DFT results

DFT (PBEsol) predicts that randomly placed Cl atoms on Co sites in CoSi₂ (No. 225) (5.8 defects per 100 lattice sites, i.e. 17% of the Co sublattice) (remark: many defects may have changed form on relaxing; not fully relaxed) has an RMS atomic displacement from lattice sites of 0.37 Å and a largest eigenvalue of the strain tensor relative to the volume-matched perfect crystal, in any cell, accurate to within 2 points of 2.5 %.

harmonic transition-state theory on RPBE//rev-vdW-DF2 gives the reaction AlI* + H* → Al* + HI* on Al/Cu-terminated η2-CuAl(001) (axes b < c < a) (remark: the path's real top is probably higher; probably too high; only an estimate, as no saddle converged) a 200 °C forward rate constant per site at unit coverages, log10(k/s⁻¹) of -2.9, a 300 °C forward rate constant per site at unit coverages, log10(k/s⁻¹) of 0.1, a 400 °C forward rate constant per site at unit coverages, log10(k/s⁻¹) of 2.2 and a lg(k_rev/s⁻¹) at 300 °C, site-normalised, unit coverages of 13.1.

HSE06 + transition-state theory with r2SCAN prefactors gives an O vacancy in amorphous In-Zn oxide (In:Zn = 2:1) (168-atom sample no. 3) (remark: a learned potential made the glass; not checked against measurements; corrected for the glass's own relaxation; a lower path may be missing) a lg(D0 / cm² s⁻¹), charge state +2, Arrhenius fit over 100–400 °C of -0.8.

HISS gives Au on Si's site next to interstitial O in diamond cubic Si (Fd-3m) (net spin 1 μB at charge 0 and 0 μB at charge -1) (remark: from an extrapolated curve; such barriers missed their lab check, and real ones can be far lower) a classical hole-capture energy barrier from the crossing of the configuration-coordinate curves, initial charge -1 of 0.93 eV.

PBEsol ΔSCF on r2SCAN+rVV10 geometries gives a surface Ir atom (bonded to 9 Ir, and to C of the adsorbate; 1.2 Å below the adsorbate-free surface's top heavy atom; one of 2 alike) beside intact adsorbed C2H2 on Ir(111)-(2×2) with 0.25 ML of O in fcc sites (adsorption density 0.98 nm⁻²) (remark: a bond of the surface opens) an Ir 4f7/2 core-level binding energy (CLBE, Fermi-level reference, aligned to one measured peak) of 60.44 eV and an Ir 4f7/2 core-level shift with respect to the substrate line of -0.37 eV.

r2SCAN+rVV10 predicts that the band of the bend of OH bonded to Si (mixed with the Si-O stretch of OH bonded to Si; motion of the slab's own bonds; 6 modes per cell) at the reacting site after the step O-SiMe3* + WF6 → O-WF5* + SiMe3F (earlier: SiMe3(NMe2) binds at O-H and loses NMe2 as HNMe2) on (101) surface of α-cristobalite SiO₂ with 4.9 Q³ silanols/nm² (supercell cross-section 1.6 nm²) (remark: not checked against measurements; the product may have lower forms) has an absolute IR intensity A per cell (E-field perpendicular to the surface) of 370 km/mol.

r2SCAN meta-GGA gives a Mg-on-Al substitution adjacent to the H interstitial in w-AlN (charge 0, Cs symmetry, atom: the defect's H, with 1 N as neighbours) an Einstein wavenumber ν̃_E in the stiffest direction with the remaining atoms held fixed of 3143 cm-1, an Einstein-oscillator wavenumber ν̃_E for one atom vibrating along its second-stiffest axis in an otherwise rigid lattice of 969 cm-1 and a ν̃_E (softest axis, all other atoms fixed) of 955 cm-1.

r2SCAN ΔSCF gives a Ga atom (with a share of the trapped electrons; neighbours O at 1.91, 1.91 and 2.05 Å; nearest metal Ga at 2.47 Å; 2.55 Å from the defect) at interstitial H (charge -1; as a hydroxyl; nearest metals Ga at 2.3 Å, Zn at 2.4 Å, Ga at 2.6 Å, Ga at 3.1 Å and Zn at 3.2 Å) in a-Ga-Zn-O (cation ratio Ga:Zn = 5:1) (remark: not checked against measurements; a learned potential made the glass; metals trap two of the electrons; without the cell's charged background, about 0.2 eV higher per unit of positive charge) a XPS chemical shift ΔEb of the Ga 2p level relative to its mean in the defect-free film of -0.46 eV.

r2SCAN+rVV10 predicts that a surface O atom (bonded to 2 Ga, and to Ga of the adsorbate; 2.1 Å below the adsorbate-free surface's top heavy atom) beside the adsorbed product of the step O-GaMe2* → O-Ga(CH2)* + CH4 (earlier: GaMe3 binds at O-H and loses Me as CH4) on (010) β-Ga₂O₃ hydroxylated to 5.8 bridging and 5.8 terminal OH/nm² (adsorption density 0.73 nm⁻²) (remark: the product may have lower forms) has an O-Ga bond length (min) of 1.80 Å, an O-Ga bond length (max) of 1.89 Å and an O–Ga bond length to the adsorbate of 1.83 Å.

HSE06 on r2SCAN geometries predicts that a Zn atom (bonded to 4 O; 3.73 Å from the defect) at an O vacancy (charge +2; the missing O was bonded to 4 Zn; nearest metals Zn at 1.9 Å, Zn at 2.2 Å, Zn at 2.5 Å, Zn at 2.5 Å and Zn at 3.3 Å) in a-In-Zn-O (cation ratio In:Zn = 1:5) (remark: such values missed their lab check; a learned potential made the glass) has a QCC C_Q for Zn-67 of 22.8 MHz.

rev-vdW-DF2 predicts that the reaction Zr(CH3CH(CH2)CH3)I3* → ZrI3* + CH3CH(CH2)CH3* on Al-terminated D023-ZrAl3(110) (remark: close to its periodic image, so may depend on the cell's size) has a r(Zr···C) of the scissile bond in the transition structure of 4.00 Å, a rigid-slab imaginary frequency at the first-order saddle point, given as a positive number of 18 cm-1 and a ZPE correction to Ea,fwd of -0.01 eV.

r2SCAN+rVV10 gives the reaction Ge-Ge + H2S → Ge-SH + H-Ge of one molecule with one Ge-Ge bond in amorphous GeSe (at one 2.72 Å bond picked as typical, with the attacked Ge bonded to 2 Se and 1 Ge, and the leaving Ge to 2 Se and 2 Ge at angles of 114°, 115° and 127° to the bond, before the molecule comes) (remark: a learned potential made the glass) a net atomic charge on the attacked Ge (Bader) of 0.58 e and a Bader charge on the leaving Ge atom of 0.46 e.